## Te2Se (P63mc, No. 186)
PET-OMat-S+D3(BJ) (machine-learned potential) results
remark: without LO-TO splitting
highest phonon wavenumber at q = 0 (without LO–TO splitting): 210 cm^-1

## ZnIrSr (Imma, No. 74)
PET-OMat-S (machine-learned potential) results
remark: without LO-TO splitting
highest phonon wavenumber at q = 0 (without LO–TO splitting): 182 cm^-1